First-principles data

Crystal & System & Functional & Remark & Result \\
\hline
reaction Ru(PF3)* → Ru* + PF3* on Ru(0001) precovered with 5.9 CO per nm² & surface cell area 1.02 nm² & optB88-vdW//rev-vdW-DF2 & the same calculation in rev-vdW-DF2 missed its lab check on clean surfaces' barriers; a bond is so stretched that an adsorbate may be little more than its pieces; a ligand is bound by another atom than usual & activation barrier from the adsorbed reactant 0.30 eV \\
(CH3)2NNH2(ads) → CH3N(CH2)NH2(ads) + H(ads) on Mo(110) at a NH precoverage of 10.7 nm⁻² & surface cell area 1.12 nm² & r2SCAN+rVV10//rev-vdW-DF2 & the same calculation in rev-vdW-DF2 missed its lab check on clean surfaces' barriers & activation barrier from the adsorbed reactant 0.89 eV; energy of the transition state relative to the gas-phase reactant 0.21 eV \\